{"formula": "orthorhombic MgScRhO4", "sg": "Imma", "xc": "hybrid DFT (HSE06)", "optical permittivity ε_opt": 4.29, "real part of the refractive index": 2.07, "optical anisotropy Δn": 0.188, "reflectance R (hν < Eg)": 0.122, "electronic polarizability αe [Å³ per formula unit]": 9.95}